clean (100) surface of tungsten, one impact of a neutral 15 eV He atom, incident along the normal, on a line that passes 0.70 Å from W at the top and 1.64 Å from W 1.5 Å below the top, slab at 0 K by r2SCAN molecular dynamics (remark: not checked against measurements; one trajectory, not a mean) -> final kinetic energy of the scattered He atom 14.41 eV, ratio of outgoing to incoming kinetic energy for scattered helium 96.0 %, outgoing angle of the reflected helium atom with respect to the surface normal 65 °, angle through which the reflected He projectile is deflected from its original direction 115 °
Si(100)-(2×1):H with one H per dimer Si atom, one impact of a neutral 25 eV He atom, incident along the normal, on a line that passes 1.92 Å from Si 1.2 Å below the top and 0.14 Å from Si 2.5 Å below the top, slab at 0 K by r2SCAN molecular dynamics (remark: not checked against measurements; the pseudopotentials make the closest collision's repulsion too low; one trajectory, not a mean) -> final kinetic energy of the scattered He atom 15.49 eV, ratio of outgoing to incoming kinetic energy for scattered helium 62.0 %, outgoing angle of the reflected helium atom with respect to the surface normal 29 °, angle through which the reflected He projectile is deflected from its original direction 151 °